First-principles data

## AuYH₂O₄ (space group Pm)
SevenNet-0 (machine-learned potential) results
volume: 11.3 Å³ per atom

## TiNb₃Ta₂C₆ (space group Pm)
DFT-r2SCAN results
shortest distance from Ta to its first shell of neighbours: 2.205 Å
longest distance from Ta to its first shell of neighbours: 2.238 Å

## Ag₃V (space group Pm-3m)
DFT-PBE results
density of states within about 0.2 eV of the Fermi level: 0.681 states/eV per atom
mean Fermi velocity: 3.395 10⁵ m/s
spin polarisation near the Fermi level: 33.91 %
largest spin moment on one atom: 2.653 μB

## ordered GaAs₀.₂₅Sb₀.₇₅ (space group R3m), using the In₄AsSb₃ cell parameters
DFT-PBE results
remark: doubtful
density of states within about 0.2 eV of the Fermi level: 0.096 states/eV per atom